DFT results

r2SCAN+rVV10 with HSE06 band edges predicts that hexagonal GaS(0001) on rhombohedral Te4O9(0001) has a band offset VBM(GaS) − VBM(Te4O9) of 1.39 eV and a band offset CBM(GaS) − CBM(Te4O9) of 0.0447 eV.

r2SCAN+rVV10 gives the cubic KBr(100)/tetragonal Ca4Sb2O(001) interface an ideal work of separation of 0.638 J/m^2, a d_min (film–substrate) of 3.04 Å and an interface dipole Δ of -1.16 eV.

r2SCAN+rVV10 predicts that the rhombohedral Ti5Al2C3(0001)/hexagonal AlN(10-10) interface, fit 4 (remark: this method failed a lab check: work of separation) has an ideal work of separation of 3.01 J/m^2.

r2SCAN+rVV10 predicts that the hexagonal WC(10-10)/cubic ZnS(110) interface (remark: this method failed a lab check: work of separation) has an ideal work of separation of 1.05 J/m^2.

r2SCAN+rVV10 with HSE06 band edges gives rock-salt KF(100) on α-SeO2(100) a band offset VBM(KF) − VBM(SeO2) of 1.42 eV and a band offset CBM(KF) − CBM(SeO2) of 4.81 eV.

r2SCAN+rVV10 with HSE06 band edges gives rhombohedral Bi2Se3(0001) on rhombohedral ZnGeO3(0001) a band offset VBM(Bi2Se3) − VBM(ZnGeO3) of 1.13 eV and a band offset CBM(Bi2Se3) − CBM(ZnGeO3) of -3.11 eV.

r2SCAN gives VW in Pm-3m a cell volume per atom of 14.4 Å³/atom.

r2SCAN+rVV10 gives the monoclinic Pd5B2(100)/cubic ZnS(110) interface (remark: this method failed a lab check: work of separation) an ideal work of separation of 1.24 J/m^2.

r2SCAN+rVV10 predicts that the tetragonal Sr2Nb5O9(001)/orthorhombic KNbO3(100) interface (remark: this method failed a lab check: work of separation) has an ideal work of separation of 1.16 J/m^2.

r2SCAN+rVV10 with HSE06 band edges gives the body-centered tetragonal In(110)/hexagonal PbI2(0001) interface (remark: this method failed a lab check: a barrier's change between two metals on one substrate) an n-type Schottky barrier height of -0.251 eV and a p-type Schottky barrier height of 2.45 eV.

r2SCAN+rVV10 gives the rock-salt LiI(100)/stannite Cu2CdSnTe4(001) interface an ideal work of separation of 0.387 J/m^2, a d_min (film–substrate) of 2.82 Å and an interface dipole Δ of -0.389 eV.

HSE06 predicts that Cu1 Na3 O12 Ta4 in No. 6 has a calculated band gap of 2.32 eV.

r2SCAN+rVV10 gives the cubic Co2MnSi(110)/zinc-blende BeTe(110) interface a d_min (film–substrate) of 2.30 Å and an interface dipole Δ of 0.754 eV.

r2SCAN+rVV10 with HSE06 band edges gives orthorhombic BaCO3(100) on grossite CaAl4O7(100) a band offset VBM(BaCO3) − VBM(CaAl4O7) of -0.556 eV and a band offset CBM(BaCO3) − CBM(CaAl4O7) of -0.171 eV.

r2SCAN+rVV10 gives Pm-3m RuAl(100) on Pm-3m BaSnO3(100) a d_min (film–substrate) of 1.91 Å and an interface dipole Δ of -0.0843 eV.

r2SCAN+rVV10 predicts that the cubic Li2S(110)/cubic CdS(110) interface has an ideal work of separation of 1.13 J/m^2, a d_min (film–substrate) of 2.45 Å and an interface dipole Δ of -0.974 eV.